Within DFT-HSE06, Sr2ZnCoO2Se2 (space group P3m1) is found to have a theoretical smallest valence-to-conduction band separation at the same k-point of 3.22 eV.